Calculated properties

- TiNb4C4 [No. 87], uniaxially strained by +2% along [110]: PET-MAD-S 1.6 (machine-learned potential) energy relative to the unstrained cell 5.106 meV/atom, uniaxial stress, positive in tension 6.732 GPa
- ordered Cd0.5Zn0.5S [No. 115], +1.6% equibiaxial strain in (110), other strain components zero: vdW-DF-cx energy relative to the unstrained cell 5.328 meV/atom, mean in-plane stress, positive in tension 2.344 GPa
- In3AsS3 [No. 8], -2.25% equibiaxial strain in (010), other strain components zero: MACE-MPA-0 (machine-learned potential) energy relative to the unstrained cell 6.418 meV/atom, mean in-plane stress, positive in tension -1.653 GPa
- ordered MoSSe0.5Te0.5, two-dimensional crystal, biaxial strain ε_∥ = +1.6%: DFT-PBEsol energy relative to the unstrained cell 6.405 meV/atom, mean in-plane stress, positive in tension 2.160 N/m
- PbHfS3 [No. 148], +0.75% [11-20]/[0001] shear strain: SevenNet-l3i5 (machine-learned potential) energy relative to the unstrained cell 0.061 meV/atom, shear stress 0.103 GPa
- ZnCdHg4S2Se4 [No. 8], +4.5% equibiaxial strain in (100), other strain components zero: Stillinger-Weber (force field) energy relative to the unstrained cell 41.72 meV/atom, mean in-plane stress, positive in tension 5.281 GPa
- wurtzite zinc telluride, +1.5% (11-20) biaxial strain: Stillinger-Weber (force field) energy relative to the unstrained cell 3.200 meV/atom, mean in-plane stress, positive in tension 1.219 GPa
- N-niobia [No. 12], +1.5% (100) biaxial strain: r2SCAN+rVV10 energy relative to the unstrained cell 5.072 meV/atom, mean in-plane stress, positive in tension 3.843 GPa
- La2PdPtGe2N2 [No. 115], uniaxially strained by +0.8% along [110]: PET-OMat-S (machine-learned potential) energy relative to the unstrained cell 0.412 meV/atom, uniaxial stress, positive in tension 0.860 GPa
- brannerite-type zinc metavanadate, uniaxially strained by +2% along [001]: DFT-r2SCAN energy relative to the unstrained cell 0.752 meV/atom, uniaxial stress, positive in tension 1.369 GPa
- Fe13Ge3 [No. 221], +0.75% (001) biaxial strain: MACE-MPA-0 (machine-learned potential) energy relative to the unstrained cell 0.790 meV/atom, mean in-plane stress, positive in tension 1.415 GPa
- β-As2Te3 [R-3m], +0.75% biaxial strain in the (0001) plane: PET-OMat-S+D3(BJ) (machine-learned potential) energy relative to the unstrained cell 0.652 meV/atom, mean in-plane stress, positive in tension 0.489 GPa
- AgCuSnTe3 [No. 11], uniaxially strained by +1.6% along [100]: SevenNet-l3i5 (machine-learned potential) energy relative to the unstrained cell 0.815 meV/atom, uniaxial stress, positive in tension 0.609 GPa
- CoCu6Al7 [No. 10], +0.75% (001) biaxial strain: DFT-r2SCAN energy relative to the unstrained cell 0.621 meV/atom, mean in-plane stress, positive in tension 1.026 GPa
- ZnGaF5 [No. 71], uniaxially strained by -3% along [100]: PET-MAD-S 1.6+D3(BJ) (machine-learned potential) energy relative to the unstrained cell 8.452 meV/atom, uniaxial stress, positive in tension -7.606 GPa
- FeRhNi4 [No. 38], -1% (001) biaxial strain: PET-OMat-S (machine-learned potential) energy relative to the unstrained cell 2.423 meV/atom, mean in-plane stress, positive in tension -3.397 GPa